Simulation summary

initially bare Al(100), then modified (added F: 0.8 per nm²), recoil ejection of F from the surface, kick along the outward normal to the F atom, which has 2 F-Al bonds to the surface and is outermost, 1.27 nm² cell at 0 K, one trajectory after a recoil of 5.873 eV by r2SCAN molecular dynamics (remark: the fragment may still share charge with the slab where its flight was stopped) -> normal kinetic energy of the F atom at 7.15 fs 5.05 eV, normal kinetic energy of the F atom at 15.15 fs 3.77 eV, normal kinetic energy of the F atom at 22.84 fs 2.84 eV, normal kinetic energy of the F atom at 33.65 fs 2.01 eV, normal kinetic energy of the F atom at 46.44 fs 1.50 eV, normal kinetic energy of the F atom at 58.4 fs 1.27 eV
AlN(0001), with NH2 on three in four of the top Al atoms and NH3 on the rest, then modified (NH2 replaced by F: 1.0 per nm²), recoil ejection of F from the surface, kick along the outward normal to the F atom, which has 1 F-Al bond to the surface and lies 0.80 Å below the highest atom, 1.00 nm² cell at 0 K, one trajectory after a recoil of 9.106 eV by r2SCAN molecular dynamics -> normal kinetic energy of the F atom at 5.73 fs 8.03 eV, normal kinetic energy of the F atom at 11.92 fs 6.84 eV, normal kinetic energy of the F atom at 17.45 fs 6.06 eV, normal kinetic energy of the F atom at 24.54 fs 5.26 eV, normal kinetic energy of the F atom at 30.85 fs 4.67 eV, normal kinetic energy of the F atom at 38.91 fs 4.08 eV